Within r2SCAN+rVV10, K₃DyY₂S₆ (C2/m) is found to have a formation enthalpy of -2.21 eV atom⁻¹.
Within r2SCAN meta-GGA, ScMoAl₂ (Immm) is found to have a formation enthalpy of -0.34 eV atom⁻¹.
Pd₃GaSb (P2₁/m) was studied in r2SCAN meta-GGA, where its formation enthalpy equals -0.47 eV atom⁻¹.
Within r2SCAN meta-GGA, La₃AuIn₂ (P4/mmm) is found to have a formation enthalpy of -0.70 eV atom⁻¹.
Within r2SCAN meta-GGA, TiAu2Zn (Fm-3m) is found to have a formation enthalpy of -0.38 eV atom⁻¹.
Within r2SCAN meta-GGA, Ba₅Ge₃ (P4/ncc) is found to have a formation enthalpy of -0.65 eV atom⁻¹.
SrTm2O4 (Pnma) was studied in r2SCAN meta-GGA, where its formation enthalpy equals -3.74 eV atom⁻¹.
KThPt₂Sb₂ (P3̄m1) was studied in r2SCAN+rVV10, where its formation enthalpy equals -0.95 eV atom⁻¹.
Within r2SCAN meta-GGA, K₇(O₂)₆Cl (R3̄) is found to have a formation enthalpy of -1.03 eV atom⁻¹.
Within r2SCAN+rVV10, fluorosilane (P2₁/c) is found to have a formation enthalpy of -0.82 eV atom⁻¹.
Within r2SCAN meta-GGA, Y2CuGa (Fm-3m) is found to have a formation enthalpy of -0.46 eV atom⁻¹.
Within r2SCAN meta-GGA, Y8Al3Ge9 (C2/m) is found to have a formation enthalpy of -0.82 eV atom⁻¹.
GdCrOSe₂ (C2/m) was studied in r2SCAN meta-GGA, where its formation enthalpy equals -2.08 eV atom⁻¹.
MgAg₉Zn₂ (P4/mmm) was studied in r2SCAN meta-GGA, where its formation enthalpy equals -0.05 eV atom⁻¹.
Within r2SCAN+rVV10, BaCuSe₂ (P4/nmm) is found to have a formation enthalpy of -1.32 eV atom⁻¹.
Within r2SCAN+U, Cs₂ZnMnF₆ (Fm3̄m) is found to have a formation enthalpy of -2.90 eV atom⁻¹.
CaMnRhGe₂ (I4̄m2) was studied in r2SCAN meta-GGA, where its formation enthalpy equals -0.66 eV atom⁻¹.
Within r2SCAN meta-GGA, Dy₂Al (Pnma) is found to have a formation enthalpy of -0.35 eV atom⁻¹.
Within r2SCAN meta-GGA, Cu₂AuSi (Pmmm) is found to have a formation enthalpy of 0.04 eV atom⁻¹.
Within r2SCAN+U+rVV10, Fr₃Fe₂Br₈ (Cm) is found to have a formation enthalpy of -1.35 eV atom⁻¹.
Within r2SCAN+rVV10, CaMg₂SnCl₈ (P2/m) is found to have a formation enthalpy of -2.07 eV atom⁻¹.
Within r2SCAN meta-GGA, La₂Re₃B₇ (Pcca) is found to have a formation enthalpy of -0.53 eV atom⁻¹.
Within r2SCAN+rVV10, Cs2La2PaSe6 (C2/m) is found to have a formation enthalpy of -1.96 eV atom⁻¹.
FrPdAtO₆ (P312) was studied in r2SCAN meta-GGA, where its formation enthalpy equals -0.57 eV atom⁻¹.
Within r2SCAN meta-GGA, La₃Cu₄Si₄ (Immm) is found to have a formation enthalpy of -0.65 eV atom⁻¹.
Within r2SCAN meta-GGA, CrRh5P (P4/mmm) is found to have a formation enthalpy of -0.37 eV atom⁻¹.
C₁₃H₂₀O₄ (C2) was studied in r2SCAN+rVV10, where its formation enthalpy equals -0.33 eV atom⁻¹.
C₁₄H₁₀FN₃O (P1̄) was studied in r2SCAN+rVV10, where its formation enthalpy equals -0.12 eV atom⁻¹.
Within r2SCAN+rVV10, La₆BiAs₂S₃ (C2/m) is found to have a formation enthalpy of -2.04 eV atom⁻¹.
Rb₂AuInBr₆ (P1) was studied in r2SCAN+rVV10, where its formation enthalpy equals -1.22 eV atom⁻¹.
Au₃Bi (P6₃/mmc) was studied in r2SCAN meta-GGA, where its formation enthalpy equals 0.07 eV atom⁻¹.
Within r2SCAN meta-GGA, SrPd₂Zn₅ (Immm) is found to have a formation enthalpy of -0.38 eV atom⁻¹.